[HSE] Ti(SeO3)2 (space group R3, No. 146): calculated minimum direct band gap = 4.11 eV, calculated band gap in the presence of spin-orbit coupling = 3.78 eV